DFT results

| Compound | System | Theory | Remark | Result |
|---|---|---|---|---|
| gaseous Fe(CO)4 | name: tetracarbonyliron | CCSD(T)//ωB97X-D3(BJ) | not checked against measurements; a ground state's spin is unsure; spin-contaminated | vertical electron affinity EA_v 1.50 eV; adiabatic electron affinity Eea 2.38 eV |
| gaseous COI2 | name: diiodooxocarbon | PBE0-D3(BJ)//ωB97X-D3(BJ) | not checked against measurements | vertical electron affinity EA_v 1.05 eV; adiabatic electron affinity Eea 2.41 eV; vertical detachment energy (VDE) of the anion 3.55 eV |
| gaseous HfCl(NH3) | name: amminechlorohafnium | ωB97M-V//ωB97X-D3(BJ) | not checked against measurements | vertical electron affinity EA_v 0.03 eV |
| gaseous FeI3 | name: iron triiodide | r2SCAN-D4//ωB97X-D3(BJ) | not checked against measurements; probably a little low, as the bonds to iodine come out too short | vertical electron affinity EA_v 3.43 eV; vertical detachment energy (VDE) of the anion 3.68 eV |
| gaseous Zr(OH)2 | name: dihydroxozirconium | B2GP-PLYP-D3(BJ)//ωB97X-D3(BJ) | not checked against measurements; a ground state's spin is unsure; spin-contaminated | vertical electron affinity EA_v 0.48 eV |
| gaseous TiI3 | name: titanium triiodide | r2SCAN-D4//ωB97X-D3(BJ) | not checked against measurements; probably a little low, as the bonds to iodine come out too short | vertical electron affinity EA_v 1.90 eV; vertical detachment energy (VDE) of the anion 2.52 eV |
| gaseous GaFI | name: fluoroiodogallium | B2GP-PLYP-D3(BJ)//ωB97X-D3(BJ) | not checked against measurements; probably a little low, as the bonds to iodine come out too short | vertical electron affinity EA_v 2.38 eV; vertical detachment energy (VDE) of the anion 3.35 eV |
| gaseous CdI | name: cadmium monoiodide | CCSD(T)//ωB97X-D3(BJ) | not checked against measurements; probably a little low, as the bonds to iodine come out too short | vertical electron affinity EA_v 2.14 eV; vertical detachment energy (VDE) of the anion 2.73 eV |
| gaseous Mn(OH)(CO)3 | name: tricarbonyl(hydroxo)manganese | B2GP-PLYP-D3(BJ)//ωB97X-D3(BJ) | not checked against measurements; the double hybrid and the other functionals disagree; spin-contaminated | vertical electron affinity EA_v -0.02 eV; adiabatic electron affinity Eea 0.47 eV; vertical detachment energy (VDE) of the anion 1.01 eV |
| gaseous PtO2 | name: platinum dioxide | ωB97M-V//ωB97X-D3(BJ) | not checked against measurements; unsure, as CCSD(T) disagrees | vertical electron affinity EA_v 2.77 eV; adiabatic electron affinity Eea 2.98 eV |
| gaseous HfI2 | name: hafnium diiodide | ωB97M-V//ωB97X-D3(BJ) | not checked against measurements; spin-contaminated; probably a little low, as the bonds to iodine come out too short | vertical electron affinity EA_v 1.34 eV; vertical detachment energy (VDE) of the anion 1.49 eV |